{"compound": "Si", "system": "Sn substitutional paired with a Cu interstitial defect, total magnetization (μB): 0 for q = +1, 1 for q = 0", "method": "HISS", "remark": "depends on the cell's size; such barriers missed their lab check, and real ones can be far lower", "Marcus capture barrier (electron capture at charge +1) [eV]": 0.13}
{"compound": "ordered Hf₀.₅Zr₀.₅O₂", "space_group": "Pc, #7", "system": "Mg replacing Hf paired with a H interstitial defect, spin magnetic moments of 1 and 0 μB in charge states 0 and -1, respectively, metastable in charge state 0", "method": "DFT-HSE06", "remark": "one charge is never the lowest (negative U); from an extrapolated curve; such barriers missed their lab check, and real ones can be far lower", "Marcus capture barrier (electron capture at charge 0) [eV]": 1.79}
{"compound": "α-Al₂O₃", "system": "W interstitial defect, total magnetization (μB): 2 for q = +2, 1 for q = +1", "method": "DFT-HSE06", "remark": "such barriers missed their lab check, and real ones can be far lower", "Marcus capture barrier (electron capture at charge +2) [eV]": 0.55}
{"compound": "zinc-blende SiGe", "space_group": "F-43m", "system": "P on Si's site next to a vacancy of Si, an ordered alloy, net spin 1 μB at charge 0 and 2 μB at charge -1", "method": "HISS", "remark": "the spin is unsure; the same atoms are lower as another defect; other motions may carry the capture; such barriers missed their lab check, and real ones can be far lower", "Marcus capture barrier (electron capture at charge 0) [eV]": 0.28}